crystal; symmetry; case; method; a-axis lattice constant [angstrom]; cell parameter along the c axis [angstrom]; calculated density [g cm⁻³]; average distance from each atom to its closest neighbor [angstrom]; min. Hg–1NN distance [angstrom]; largest Hg–ligand distance in the first coordination shell [angstrom]
K2CdHgCl6; P4/mmm; at 3 GPa; DFT (PBEsol); 5.070; 10.17; 3.837; 2.731; 2.535; 2.577